Within r²SCAN, carbon incorporated on the nitrogen sublattice (5-fold site) in Ca2NbN3 in Cmc21 (5.56% C) is found to have a total magnetization of the cell of 1 μ_B and a largest on-site spin moment of 0.473 μ_B.
NiPtAl in Pnma was studied in TM (remark: doubtful: it includes the strain energy of another functional's geometry), where its ΔH_f equals -0.70 eV per atom.